Simulation summary

DFT (PBEsol) run on SrCa4Au2(100) surface (space group #11), 7.6-Å-thick slab finished: E_vac − EF = 3.04 eV
r2SCAN+D4 run on SrIn8(100) surface (space group #139), 4.9-Å-thick slab finished: E_vac − EF = 4.20 eV
AM05 run on Al2Ga2NPAs2 (space group #5) finished: formation energy per atom = -0.43 eV/atom
r2SCAN+SOC run on Mg3La4Ag (space group #123), neutral La on the Mg site (14-fold site), simulation box of 32 atoms finished: near-Fermi-level density of states (DOS, window half-width ≈ 0.4 eV) = 1.003 states/eV per atom